First-principles data

formula	symmetry	method	remark	heat of formation [eV atom⁻¹]
ScGe2GaSe5	P3m1	PBEsol	doubtful: it includes the strain energy of another functional's geometry	-0.71